crystal; system; functional; remark; infrared intensity per cell for polarization perpendicular to the surface [km/mol]
Q³ α-cristobalite SiO₂(101) surface (4.9 SiOH nm⁻²); band of the O-H stretch of OH bonded to Si (one mode per cell) at the reacting site before the step Ga-O-H* + HfCl4 → Ga-O-HfCl3* + HCl (earlier: GaMe3 binds at O-H and loses Me as CH4, then H2O replaces the grafted group's Me with OH, releasing CH4 (twice)), computational cell 1.6 nm² in area; r2SCAN+rVV10; not checked against measurements; 4.8